crystal  space group  case  functional  remark  result
Ge$_2$STe  Cm  ε$_{biax}$ = -0.5% in the (001) plane  r²SCAN0  -  theoretical smallest direct gap 1.419 eV
Co$_4$Al$_3$GaGe$_4$  I4mm  -  DFT-r2SCAN  without LO-TO splitting  highest zone-center phonon frequency 368 cm⁻¹
BiSbTe$_3$  P2/m  P = 1.5 GPa  SCAN+rVV10  -  volume 32 Å³ per atom
Hf$_6$AuSn  Pm$\bar{3}$  -  PET-OMat-S (machine-learned potential)  -  volume 21 Å³ per atom
InGa$_2$Al$_2$Sb$_5$  Cm  -  DFT-PBEsol  -  mean electron effective mass 0.03 electron masses
Rb$_4$HCl$_3$  Cmmm  -  PET-MAD-S 1.6+D3(BJ) (machine-learned potential)  -  formation energy -1.8 eV per atom
TaNbPd$_3$  Cmcm  -  DFT-r2SCAN  -  density of states within about 0.2 eV of the Fermi level 0.648 states/eV per atom
Cu$_2$ZnY$_2$Se$_5$  Cm  -  DFT-r2SCAN  without LO-TO splitting  highest zone-center phonon frequency 245 cm⁻¹
Sr2BiTaO6  Fm-3m  -  PBEsol+U  -  volume 15 Å³ per atom
Ta2Ru2PtCo3  C2/m  -  DFT-r2SCAN  -  resistivity at 300 K 18 μΩ cm
Pb3GeSe8  P2/m  -  rVV10  -  volume 27 Å³ per atom
AgInGa$_4$TeS$_3$Se$_4$  Cm  -  DFT-PBEsol  doubtful  mean electronic relative permittivity 8.709; long-wavelength refractive index (mean over directions) 2.951
TaNbWSi$_6$  Fmm2  -  DFT-HSE06  -  theoretical band gap 0.0 eV
Nb$_2$MoW  Imm2  -  DFT-HSE06  -  volume 16 Å³ per atom
CuNCO  P2$_1$/m  -  rev-vdW-DF2  without LO-TO splitting  highest zone-center phonon frequency 2242 cm⁻¹
TiMo$_2$Pt  F$\bar{4}$3m  -  DFT-PBEsol  -  density of states within about 0.2 eV of the Fermi level 1.416 states/eV per atom; mean Fermi velocity 2.448 10⁵ m/s; shear modulus (Hill average) 58.24 GPa; Young's modulus (Hill average) 161.7 GPa; elastic constant C11 283.8 GPa; elastic constant C12 220.8 GPa
SrCa$_2$NAs  P4/mmm  -  mBEEF  -  hole mass (harmonic mean over directions) 0.270 m_e
Sr$_2$Ir$_2$AlSi  P4mm  ε$_{biax}$ = -4.5% in the (001) plane  DFT (LDA)  -  density of states within about 0.2 eV of the Fermi level 0.700 states/eV per atom; energy relative to the unstrained cell 55.40 meV/atom; mean in-plane stress, positive in tension -7.698 GPa
Cs4H4TeSSe2  Cm  -  DFT-PBEsol  -  bulk modulus 9 GPa
SnSiSe$_4$  I$\bar{4}$  -  DFT-PBEsol  -  volume 28 Å³ per atom
BeZnSTe  R3m  [0001] axis strained uniaxially by +0.8%  DD-RSH-CAM  -  theoretical band gap 1.9 eV
Ni$_4$SnSiO$_8$  F$\bar{4}$3m  P = 2 GPa  rigid-ion Morse (force field)  -  lowest optical phonon at the zone centre (negative if imaginary) 135.1 cm⁻¹
Mg$_3$Cu$_3$In  R$\bar{3}$m  -  PET-OMat-S (machine-learned potential)  without LO-TO splitting  highest zone-center phonon frequency 290 cm⁻¹
CsSnSb  R3m  lattice parameters set to RbSnSb values  DFT-r2SCAN  -  mean distance to the nearest neighbour 3.197 Å; mean distance from the Cs site to its 14 nearest neighbours 4.113 Å